| compound | symmetry | method | B0 [GPa] |
|---|---|---|---|
| TiRhCoZn | F-43m | PET-OMat-S (machine-learned potential) | 182 |